Simulation summary

## Ir3Ni (P4/mmm), (110) surface, 5.7 Å thick film
PET-OMat-S (machine-learned potential) results
surface formation energy: 2.73 J m⁻²

## Au4InSn2 (Pbam), (010) surface, 10.4 Å film
r²SCAN results
surface formation energy: 0.63 J m⁻²

## RuIrCo3 (Imm2), (010) surface, 3.5 Å thick film
r²SCAN results
remark: doubtful: it includes the strain energy of another functional's geometry
surface formation energy: 2.36 J m⁻²

## Ru (R-3m), (11-20) surface, 5.4 Å thick film
MACE-MPA-0 (machine-learned potential) results
surface formation energy: 3.00 J m⁻²

## Cr2Pd2C (R-3m), (10-11) surface, 4.8 Å thick film
r2SCAN+rVV10 results
remark: doubtful: it includes the strain energy of another functional's geometry
surface formation energy: 1.99 J m⁻²

## Cu3In (I4/mmm), (100) surface, 7.6 Å thick film
mBEEF results
remark: doubtful: it includes the strain energy of another functional's geometry
surface formation energy: 1.10 J m⁻²

## Ru2CoNi2Al3 (R3m), (11-20) surface, 4.1 Å thick film
r2SCAN+rVV10 results
remark: doubtful: it includes the strain energy of another functional's geometry
surface formation energy: 2.43 J m⁻²

## ordered Zr0.5Ti0.5Si0.5Ge0.5 (Pm), (010) surface, 5.5 Å thick film
HSE06 results
remark: doubtful: it includes the strain energy of another functional's geometry
surface formation energy: 1.71 J m⁻²

## CaNi4Sb2 (I4/mcm), (101) surface, 13.5 Å thick film
r2SCAN+rVV10 results
surface formation energy: 1.47 J m⁻²

## Sr2RuH6 (Fm-3m), (111) surface, 13.0 Å thick film
HSE06 results
surface formation energy: 0.49 J m⁻²

## GaVO4 (C2/m), (001) surface, 6.2 Å thick film
r²SCAN results
surface formation energy: 0.43 J m⁻²

## Li2BaSrBi2 (P-3m1), (11-20) surface, 7.4 Å film
r²SCAN results
surface formation energy: 0.64 J m⁻²